Computed values

Formula	Symmetry	Functional	Result
AuF₃	R3̄c, No. 167	r2SCAN meta-GGA	frequency of the highest phonon mode 532 1/cm; zone-center wavenumber ν_LO of the highest longitudinal mode 532 1/cm; phonon band center 210 1/cm; Debye temperature Θ_D based on the mean phonon frequency ⟨ω⟩ 403 K; largest frequency gap in the phonon band structure 20 1/cm; phonon zero-point energy E_ZP 39.1 meV/atom
TaPtGa	F-43m	HSE06 with spin–orbit coupling	intrinsic Seebeck coefficient at 900 K -95 μV K⁻¹